Calculated properties

According to r²SCAN+rVV10, yttrium-doped HfO₂ in the polar Pca2_1 phase, Y on 12.5% of cation sites with compensating V_O on 3.12% of O sites ((111) film, biaxial strain ε = 0%, one quasi-random cation arrangement in a Hf₂₈Y₄O₆₂ cell) has a mean polar off-site displacement of the anion sublattice from fluorite of 0.239 angstrom.
According to r²SCAN+rVV10, polar orthorhombic (Pca21) HfO2 with Sc on 3.12% of the cation sites and H on 1.56% of the anion sites (stress-free, one quasi-random Hf31ScO63H cell) has a mean polar off-site displacement of the anion sublattice from fluorite of 0.283 angstrom.